First-principles data

[r2SCAN] Fe3Cu3Zn2(104) slab [P4/mmm, no. 123]: work function φ = 4.71 eV
[r²SCANh] Ba2CuO3 [Immm, no. 71]: theoretical bandgap = 2.23 eV